According to rev-vdW-DF2, Pt(CH2CHCH2)2* + H* → Pt(CH2CHCH2)* + CH3CHCH2* on the Si-terminated PtSi(011) surface (b < a < c) (remark: the saddle is only one stage's, and another may be higher; DFT didn't follow the whole path) has a Pt-C distance in the transition state (breaking bond) of 2.31 Å, a C-H distance in the transition state (forming bond) of 1.50 Å, a magnitude of the transition state's imaginary frequency (rigid slab) of 1314 cm-1, a net Bader charge on the adsorbate in the transition state of -1.70 e and a zero-point correction to the forward barrier of -0.11 eV.